Formula  Space group  Case  Theory  Result
hcp Ir  P63/mmc, hexagonal  (11-20)-plane biaxial strain: +1.2%  MEAM (force field)  lowest optical phonon frequency at Γ (imaginary shown as negative) 138.6 cm^-1
AlSb (aluminum antimonide)  F-43m, cubic  uniaxially strained by +2% along [110], zero transverse strain  HSE  lowest optical phonon frequency at Γ (imaginary shown as negative) 310.5 cm^-1
CdHg2ZnS4 (cadmium mercury zinc sulfide)  Cm, monoclinic  -1.5% [100] uniaxial strain  r²SCAN  lowest optical phonon frequency at Γ (imaginary shown as negative) 18.85 cm^-1
Sc2Se3 (scandium selenide)  R-3c, rhombohedral  -  HSE  lowest optical phonon frequency at Γ (imaginary shown as negative) 82.74 cm^-1
InB3As2Sb2  P-4m2, tetragonal  -  HSE  lowest optical phonon frequency at Γ (imaginary shown as negative) 61.70 cm^-1
In3AlPSb3  Amm2, orthorhombic  -  PET-MAD-S 1.6 (machine-learned potential)  lowest optical phonon frequency at Γ (imaginary shown as negative) 33.85 cm^-1
AgAlSe2 (silver aluminum selenide)  P3m1, trigonal  -  CHGNet 0.3.0 (machine-learned potential)  lowest optical phonon frequency at Γ (imaginary shown as negative) 17.49 cm^-1
ZrGe2 (zirconium germanide)  Cmcm, orthorhombic  -  MACE-MPA-0 (machine-learned potential)  lowest optical phonon frequency at Γ (imaginary shown as negative) 95.74 cm^-1
ScZr2HgN (scandium zirconium mercury nitride)  P4/mmm, tetragonal  -  r²SCAN  lowest optical phonon frequency at Γ (imaginary shown as negative) 102.8 cm^-1
ScAl2B6  P6/mmm  -  GGA-PBEsol  lowest optical phonon frequency at Γ (imaginary shown as negative) 237.2 cm^-1; phonon-limited in-plane resistivity ρab at 300 K 19.94 micro-ohm cm; phonon-limited electrical resistivity ρc at 300 K 5.279 micro-ohm cm; e-ph coupling constant 0.381; electron mean free path (EMFP) at 300 K 13.93 nm
CuAlCOCl4  P-1, triclinic  -  PET-OMat-S+D3(BJ) (machine-learned potential)  lowest optical phonon frequency at Γ (imaginary shown as negative) 35.16 cm^-1
CsClF6  R-3m  -1% uniaxial strain along [11-20]  r²SCAN  lowest optical phonon frequency at Γ (imaginary shown as negative) 42.30 cm^-1; ⟨ε∞⟩ 2.324; directionally averaged long-wavelength refractive index 1.524
Zn2TiSnO6 (zinc titanium tin oxide)  R3, rhombohedral  lattice parameters set to Zn2HfSnO6 values  r²SCAN  lowest optical phonon frequency at Γ (imaginary shown as negative) 79.55 cm^-1
ZnRhIn2  P4/mmm  -  GGA-PBEsol  lowest optical phonon frequency at Γ (imaginary shown as negative) -67.82 cm^-1
Pd2Ag2Al intermetallic  I4/mmm, tetragonal  -  HSE  lowest optical phonon frequency at Γ (imaginary shown as negative) 79.26 cm^-1
gamma-TiAl  -  +1.2% shear deformation between [001] and [110]  EAM (force field)  lowest optical phonon frequency at Γ (imaginary shown as negative) 271.3 cm^-1
TaWSe2Te2  P3m1, trigonal  -  rVV10  lowest optical phonon frequency at Γ (imaginary shown as negative) 18.13 cm^-1
Li2HfCl6 (lithium hafnium chloride)  R-3, rhombohedral  -1% [11-20] uniaxial strain  rVV10  lowest optical phonon frequency at Γ (imaginary shown as negative) 82.90 cm^-1
ZnCrF6 (zinc chromium fluoride)  R-3, rhombohedral  -2.4% [0001] uniaxial strain  HISS  lowest optical phonon frequency at Γ (imaginary shown as negative) 84.09 cm^-1
LaScO3 (lanthanum scandium oxide)  P-6m2, hexagonal  lattice parameters set to LaYO3 values  r²SCAN  lowest optical phonon frequency at Γ (imaginary shown as negative) -125.3 cm^-1
Ni2CuIn3 intermetallic  Cmmm, orthorhombic  -  MACE-MPA-0 (machine-learned potential)  lowest optical phonon frequency at Γ (imaginary shown as negative) 60.89 cm^-1
alpha-MgCl2  -  -  LDA  lowest optical phonon frequency at Γ (imaginary shown as negative) 164.3 cm^-1
AgZn2InSe4  I-42m  -4.5% biaxial strain in the (001) plane  r²SCAN  lowest optical phonon frequency at Γ (imaginary shown as negative) 40.34 cm^-1
ScCo2Hf  Fm-3m  -  HSE  lowest optical phonon frequency at Γ (imaginary shown as negative) 169.8 cm^-1